First-principles data

Formula; Space group; Functional; Elastic shear modulus [GPa]; Young's modulus E [GPa]
PbZr2O2; I4/mmm; PBEsol; 44; 119
Ag8RuV7F48; R-3; r2SCAN; 8; 20
FeRhO4; Cmmm; r2SCAN; 84; 219
tungsten ruthenium silicide WRu3Si2; P2_1/m; r2SCAN; 104; 277